{"compound": "amorphous In-Zn mixed oxide with a molar In-to-Zn ratio of 1:2", "system": "12 non-hydroxyl O atoms (those within 4 Å of the defect) at interstitial H (charge -1; as a hydroxyl; nearest metals Zn at 2.3 Å, Zn at 2.4 Å, Zn at 2.5 Å, In at 2.8 Å and Zn at 3.0 Å)", "method": "r²SCAN", "remark": "not checked against measurements; a learned potential made the glass; metals trap two of the electrons, and in HSE06 such forms are almost never as stable as charge +1; without the cell's charged background, about 0.2 eV higher per unit of positive charge", "average initial-state O 1s core-level binding energy shift relative to the same atoms in the defect-free structure [eV]": -0.16}
{"compound": "amorphous mixed oxide of indium, gallium and zinc in the atomic proportions 1:3:6", "system": "11 non-hydroxyl O atoms (those within 4 Å of the defect) at interstitial H (charge -1; as a hydroxyl; nearest metals Zn at 2.4 Å, Zn at 2.4 Å, Zn at 2.6 Å, Zn at 2.7 Å and In at 2.7 Å)", "method": "r²SCAN", "remark": "not checked against measurements; a learned potential made the glass; it may ionize in a larger cell; metals trap two of the electrons, and in HSE06 such forms are almost never as stable as charge +1; without the cell's charged background, about 0.2 eV higher per unit of positive charge", "average initial-state O 1s core-level binding energy shift relative to the same atoms in the defect-free structure [eV]": -0.07}
{"compound": "amorphous InGaZnO4", "system": "19 non-hydroxyl O atoms (those within 4 Å of the defect) at an O vacancy holding two H (charge +2; as one H on metal and a hydroxyl; the missing O was bonded to 3 In and 1 Zn; nearest metals In at 2.0 Å, In at 2.3 Å, In at 2.4 Å, Zn at 2.4 Å and Zn at 3.0 Å)", "method": "r²SCAN", "remark": "not checked against measurements; a learned potential made the glass; without the cell's charged background, about 0.2 eV higher per unit of positive charge", "average initial-state O 1s core-level binding energy shift relative to the same atoms in the defect-free structure [eV]": 0.26}
{"compound": "amorphous In-Ga-Zn oxide (In:Ga:Zn = 3:1:2)", "system": "12 O atoms (those within 4 Å of the defect) at an O vacancy holding one H (charge +1; as H on metal; the missing O was bonded to 3 In and 1 Zn; nearest metals Zn at 2.0 Å, In at 2.2 Å, In at 2.5 Å, In at 2.5 Å and In at 3.6 Å)", "method": "r²SCAN", "remark": "not checked against measurements; a learned potential made the glass; without the cell's charged background, about 0.2 eV higher per unit of positive charge", "average initial-state O 1s core-level binding energy shift relative to the same atoms in the defect-free structure [eV]": 0.18}
{"compound": "amorphous In-Ga-Zn oxide (In:Ga:Zn = 4:1:1)", "system": "102 O atoms, defect-free, quenched sample 3", "method": "r²SCAN", "remark": "not checked against measurements; a learned potential made the glass", "O 1s XPS binding energy shift from the all-O average (initial-state approximation, mean of the 22 sites bonded to 3 In and 1 Zn) [eV]": 0.12, "initial-state contribution to the oxygen 1s binding-energy shift, averaged over the 13 atoms bonded to 4 In and referenced to the average of all oxygen atoms [eV]": -0.09, "mean initial-state O 1s BE of the 3 atoms with a first shell of 1 In, 1 Ga and 2 Zn minus that of all O atoms [eV]": 0.43}
{"compound": "amorphous In-Ga-Zn oxide (In:Ga:Zn = 1:1:2)", "system": "13 O atoms (those within 4 Å of the defect) at an O vacancy holding one H (charge +1; as H on metal; the missing O was bonded to 1 In, 1 Ga and 2 Zn; nearest metals Zn at 1.9 Å, Zn at 1.9 Å, In at 2.3 Å, Ga at 2.9 Å and Ga at 3.6 Å)", "method": "r²SCAN", "remark": "not checked against measurements; a learned potential made the glass; without the cell's charged background, about 0.2 eV higher per unit of positive charge", "average initial-state O 1s core-level binding energy shift relative to the same atoms in the defect-free structure [eV]": 0.11}
{"compound": "amorphous mixed oxide of indium, gallium and zinc in the atomic proportions 1:4:1", "system": "13 O atoms (those within 4 Å of the defect) at an O vacancy (charge 0; the missing O was bonded to 3 Ga; nearest metals Ga at 1.5 Å, Ga at 1.7 Å, Ga at 2.3 Å, Ga at 3.1 Å and Zn at 3.1 Å)", "method": "r²SCAN", "remark": "not checked against measurements; a learned potential made the glass", "average initial-state O 1s core-level binding energy shift relative to the same atoms in the defect-free structure [eV]": 0.01}
{"compound": "amorphous mixed oxide of indium, gallium and zinc in the atomic proportions 10:1:1", "system": "11 O atoms (those within 4 Å of the defect) at an O vacancy holding one H (charge +1; as H on metal; the missing O was bonded to 4 In; nearest metals In at 2.1 Å, In at 2.2 Å, In at 2.3 Å, In at 2.6 Å and In at 3.5 Å)", "method": "r²SCAN", "remark": "not checked against measurements; a learned potential made the glass; without the cell's charged background, about 0.2 eV higher per unit of positive charge", "average initial-state O 1s core-level binding energy shift relative to the same atoms in the defect-free structure [eV]": -0.03}
{"compound": "amorphous In-Ga oxide (In:Ga = 1:2)", "system": "12 O atoms (those within 4 Å of the defect) at an O vacancy (charge +2; the missing O was bonded to 4 In; nearest metals In at 2.0 Å, In at 2.2 Å, In at 2.5 Å, Ga at 3.2 Å and In at 3.5 Å)", "method": "r²SCAN", "remark": "not checked against measurements; a learned potential made the glass; includes a lasting rearrangement of the glass; without the cell's charged background, about 0.2 eV higher per unit of positive charge", "average initial-state O 1s core-level binding energy shift relative to the same atoms in the defect-free structure [eV]": 0.07}
{"compound": "a-SiO2/a-InGaZnO4 stack", "system": "model's 5 O atoms bonded to one Ga, one Si and one Zn in the amorphous SiO2 in a stack", "method": "PBEsol on HSE06 geometries", "remark": "atoms' shifts narrowly missed their lab check; one small model of the interface; includes this model's interface dipole", "mean O 1s chemical shift (initial state) from the average binding energy in the bulk-like region of the amorphous InGaZnO4 [eV]": 0.06, "minimum initial-state O 1s core-level shift relative to the mean line inside the amorphous InGaZnO4 [eV]": -0.38, "maximum initial-state O 1s core-level shift relative to the mean line inside the amorphous InGaZnO4 [eV]": 0.70}
{"compound": "amorphous In-Ga-Zn oxide (In:Ga:Zn = 3:1:1)", "system": "17 non-hydroxyl O atoms (those within 4 Å of the defect) at an O vacancy holding two H (charge +2; as one H on metal and a hydroxyl; the missing O was bonded to 1 In and 3 Zn; nearest metals In at 2.0 Å, Zn at 2.1 Å, Zn at 2.3 Å, Zn at 2.8 Å and Zn at 3.1 Å)", "method": "r²SCAN", "remark": "not checked against measurements; a learned potential made the glass; without the cell's charged background, about 0.2 eV higher per unit of positive charge", "average initial-state O 1s core-level binding energy shift relative to the same atoms in the defect-free structure [eV]": 0.19}
{"compound": "amorphous Ga-Zn mixed oxide with a molar Ga-to-Zn ratio of 1:2", "system": "18 non-hydroxyl O atoms (those within 4 Å of the defect) at an O vacancy holding two H (charge +2; as one H on metal and a hydroxyl; the missing O was bonded to 1 Ga and 3 Zn; nearest metals Ga at 1.9 Å, Zn at 1.9 Å, Zn at 2.1 Å, Zn at 2.8 Å and Zn at 3.3 Å)", "method": "r²SCAN", "remark": "not checked against measurements; a learned potential made the glass; without the cell's charged background, about 0.2 eV higher per unit of positive charge", "average initial-state O 1s core-level binding energy shift relative to the same atoms in the defect-free structure [eV]": 0.11}
{"compound": "amorphous mixed oxide of indium, gallium and zinc in the atomic proportions 5:1:3", "system": "10 non-hydroxyl O atoms (those within 4 Å of the defect) at interstitial H (charge -1; as a hydroxyl; nearest metals Zn at 2.4 Å, In at 2.5 Å, In at 2.6 Å, In at 2.9 Å and In at 3.1 Å)", "method": "r²SCAN", "remark": "not checked against measurements; a learned potential made the glass; it may ionize in a larger cell; metals trap two of the electrons, and in HSE06 such forms are almost never as stable as charge +1; includes a lasting rearrangement of the glass; without the cell's charged background, about 0.2 eV higher per unit of positive charge", "average initial-state O 1s core-level binding energy shift relative to the same atoms in the defect-free structure [eV]": -0.01}
{"compound": "amorphous mixed oxide of indium, gallium and zinc in the atomic proportions 2:1:2", "system": "12 non-hydroxyl O atoms (those within 4 Å of the defect) at interstitial H (charge -1; as a hydroxyl; nearest metals Ga at 2.3 Å, In at 2.4 Å, Zn at 2.7 Å, In at 2.7 Å and Zn at 2.8 Å)", "method": "r²SCAN", "remark": "not checked against measurements; a learned potential made the glass; it may ionize in a larger cell; metals trap two of the electrons, and in HSE06 such forms are almost never as stable as charge +1; without the cell's charged background, about 0.2 eV higher per unit of positive charge", "average initial-state O 1s core-level binding energy shift relative to the same atoms in the defect-free structure [eV]": -0.01}
{"compound": "amorphous Ga-Zn oxide (Ga:Zn = 2:1)", "system": "11 O atoms (those within 4 Å of the defect) at an O vacancy (charge +2; the missing O was bonded to 2 Ga and 1 Zn; nearest metals Zn at 2.6 Å, Ga at 2.9 Å, Ga at 3.0 Å, Ga at 3.1 Å and Ga at 3.2 Å)", "method": "r²SCAN", "remark": "not checked against measurements; a learned potential made the glass; without the cell's charged background, about 0.2 eV higher per unit of positive charge", "average initial-state O 1s core-level binding energy shift relative to the same atoms in the defect-free structure [eV]": 0.14}
{"compound": "amorphous mixed oxide of indium, gallium and zinc in the atomic proportions 1:3:2", "system": "14 O atoms (those within 4 Å of the defect) at an O vacancy holding one H (charge +1; as H on metal; the missing O was bonded to 2 In, 1 Ga and 1 Zn; nearest metals In at 2.1 Å, In at 2.2 Å, Ga at 2.2 Å, Zn at 2.6 Å and Zn at 3.6 Å)", "method": "r²SCAN", "remark": "not checked against measurements; a learned potential made the glass; without the cell's charged background, about 0.2 eV higher per unit of positive charge", "average initial-state O 1s core-level binding energy shift relative to the same atoms in the defect-free structure [eV]": 0.21}
{"compound": "amorphous mixed oxide of indium, gallium and zinc in the atomic proportions 5:1:6", "system": "12 O atoms (those within 4 Å of the defect) at interstitial H (charge -1; as H on metal; nearest metals Zn at 1.7 Å, Zn at 1.8 Å, In at 2.6 Å, In at 2.9 Å and Ga at 3.0 Å)", "method": "r²SCAN", "remark": "not checked against measurements; a learned potential made the glass; usually not the lowest form at this charge; without the cell's charged background, about 0.2 eV higher per unit of positive charge", "average initial-state O 1s core-level binding energy shift relative to the same atoms in the defect-free structure [eV]": -0.09}
{"compound": "amorphous In-Ga-Zn oxide (In:Ga:Zn = 1:2:1)", "system": "12 O atoms (those within 4 Å of the defect) at interstitial H (charge -1; as H on metal; nearest metals Zn at 1.6 Å, In at 1.9 Å, Ga at 2.8 Å, In at 2.9 Å and In at 2.9 Å)", "method": "r²SCAN", "remark": "not checked against measurements; a learned potential made the glass; usually not the lowest form at this charge; without the cell's charged background, about 0.2 eV higher per unit of positive charge", "average initial-state O 1s core-level binding energy shift relative to the same atoms in the defect-free structure [eV]": -0.17}
{"compound": "amorphous mixed oxide of indium, gallium and zinc in the atomic proportions 4:2:3", "system": "12 non-hydroxyl O atoms (those within 4 Å of the defect) at interstitial H (charge -1; as a hydroxyl; nearest metals In at 2.4 Å, In at 2.5 Å, Ga at 2.9 Å, Ga at 2.9 Å and In at 3.1 Å)", "method": "r²SCAN", "remark": "not checked against measurements; a learned potential made the glass; it may ionize in a larger cell; metals trap two of the electrons, and in HSE06 such forms are almost never as stable as charge +1; includes a lasting rearrangement of the glass; without the cell's charged background, about 0.2 eV higher per unit of positive charge", "average initial-state O 1s core-level binding energy shift relative to the same atoms in the defect-free structure [eV]": 0.13}
{"compound": "amorphous In-Zn mixed oxide with a molar In-to-Zn ratio of 2:1", "system": "10 O atoms (those within 4 Å of the defect) at an O vacancy holding one H (charge +1; as H on metal; the missing O was bonded to 3 In and 1 Zn; nearest metals Zn at 1.8 Å, In at 2.1 Å, In at 2.3 Å, In at 2.6 Å and In at 3.4 Å)", "method": "r²SCAN", "remark": "not checked against measurements; a learned potential made the glass; without the cell's charged background, about 0.2 eV higher per unit of positive charge", "average initial-state O 1s core-level binding energy shift relative to the same atoms in the defect-free structure [eV]": 0.12}
{"compound": "SiO2 on the (001) surface of relaxed Si0.75Ge0.25", "system": "model's 72 O atoms bonded to two Si in the amorphous SiO2 in a stack", "method": "PBEsol on HSE06 geometries", "remark": "atoms' shifts narrowly missed their lab check; one small model of the interface; the alloy is an ordered stand-in", "mean O 1s chemical shift (initial state) from the average binding energy in the bulk-like region of the amorphous SiO2 [eV]": -0.03, "minimum initial-state O 1s core-level shift relative to the mean line inside the amorphous SiO2 [eV]": -0.32, "maximum initial-state O 1s core-level shift relative to the mean line inside the amorphous SiO2 [eV]": 0.25}
{"compound": "amorphous In-Zn mixed oxide with a molar In-to-Zn ratio of 1:1", "system": "11 O atoms (those within 4 Å of the defect) at interstitial H (charge -1; as H on metal; nearest metals In at 1.7 Å, In at 1.9 Å, In at 2.7 Å, In at 2.8 Å and In at 3.4 Å)", "method": "r²SCAN", "remark": "not checked against measurements; a learned potential made the glass; usually not the lowest form at this charge; without the cell's charged background, about 0.2 eV higher per unit of positive charge", "average initial-state O 1s core-level binding energy shift relative to the same atoms in the defect-free structure [eV]": 0.03}
{"compound": "amorphous In2O3", "system": "12 O atoms (those within 4 Å of the defect) at interstitial H (charge -1; as H on metal; nearest metals In at 2.0 Å, In at 2.0 Å, In at 2.6 Å, In at 2.8 Å and In at 3.4 Å)", "method": "r²SCAN", "remark": "not checked against measurements; a learned potential made the glass; usually not the lowest form at this charge; without the cell's charged background, about 0.2 eV higher per unit of positive charge", "average initial-state O 1s core-level binding energy shift relative to the same atoms in the defect-free structure [eV]": -0.04}
{"compound": "amorphous HfO2 on amorphous InGa3Zn2O8", "system": "model's 7 O atoms bonded to two Hf and one Zn in the amorphous HfO2 in a stack", "method": "PBEsol on HSE06 geometries", "remark": "atoms' shifts narrowly missed their lab check; one small model of the interface; includes this model's interface dipole", "mean O 1s chemical shift (initial state) from the average binding energy in the bulk-like region of the amorphous InGa3Zn2O8 [eV]": -0.63, "minimum initial-state O 1s core-level shift relative to the mean line inside the amorphous InGa3Zn2O8 [eV]": -0.84, "maximum initial-state O 1s core-level shift relative to the mean line inside the amorphous InGa3Zn2O8 [eV]": -0.31}